DFT results

| formula | symmetry | system | theory | remark | result |
|---|---|---|---|---|---|
| TlGaSSe | P63mc | (0001) in-plane biaxial strain of +2.4% | PET-MAD-S 1.6+D3(BJ) (machine-learned potential) | - | E(ε) − E(0) 7.712 meV/atom; average in-plane stress (σxx + σyy)/2 (tensile > 0) 1.921 GPa |
| Cu2Sb-type manganese aluminum germanide | - | (110) in-plane biaxial strain of -1% | HSE12 | doubtful | E(ε) − E(0) 2.073 meV/atom; average in-plane stress (σxx + σyy)/2 (tensile > 0) -1.967 GPa |
| MgPb3Sn2Se6 | P3m1 | +3.6% shear deformation between [11-20] and [1-100] | N12 | - | E(ε) − E(0) 2.479 meV/atom; shear stress τ 0.795 GPa |
| ThCr2Si2-type SrCo2Si2 | - | (001) in-plane biaxial strain of +1% | MACE-MPA-0 (machine-learned potential) | - | E(ε) − E(0) 1.340 meV/atom; average in-plane stress (σxx + σyy)/2 (tensile > 0) 1.326 GPa |
| CdHg2Zn2Se5 | R3m | (0001) in-plane biaxial strain of +3.6% | MS-PBEl | - | E(ε) − E(0) 18.50 meV/atom; average in-plane stress (σxx + σyy)/2 (tensile > 0) 2.946 GPa |
| S | P3221 | +1.5% uniaxial strain along [0001], other dimensions held | rVV10 | doubtful: it relaxed to a cell whose proportions differ from the given one's by over 8% | E(ε) − E(0) 2.005 meV/atom; axial stress under uniaxial loading (tensile positive) 1.855 GPa |
| MgGeN2 (magnesium germanium nitride) | R3m | (10-10) in-plane biaxial strain of +1% | r²SCAN | - | E(ε) − E(0) 2.031 meV/atom; average in-plane stress (σxx + σyy)/2 (tensile > 0) 2.863 GPa |
| AlB2-type TiB2 | P6/mmm | -2.25% uniaxial strain along [11-20] | CHGNet 0.3.0 (machine-learned potential) | - | E(ε) − E(0) 2.608 meV/atom; axial stress under uniaxial loading (tensile positive) -4.475 GPa |